formula; symmetry; system; method; result; observed
TlNO2; P3_121, No. 152; -; PBEsol; formation energy -0.45 eV/atom; TlNO2 (cubic, Pm-3m): formation enthalpy -142 kJ/mol (298 K)
RbRuOF4; P21/m; -; r²SCAN+rVV10; bulk modulus 26 GPa; -
layered LiTiO2; -; no spin; r2SCAN; formation energy -2.83 eV/atom; -
SrCuF4; I4/mcm, No. 140; -; HSE06; calculated least direct gap 5.63 eV; -
VMnSi; Pnma; -; r2SCAN; formation energy -0.45 eV/atom; -
CsCaCl3; I4/mcm, No. 140; -; r²SCAN+rVV10; "density 3.00 g/cm³; energy above competing phases -19 meV/atom; cohesive energy 4.08 eV/atom"; CsCaCl3 (Pm-3m): density 2.9 g/cm³
Ta2NiB2Se; Pmmn, No. 59; -; r²SCAN+rVV10; formation energy -0.59 eV/atom; -
RhPtZn2; Fm-3m; -; r2SCAN; volume 13.6 Å³/atom; -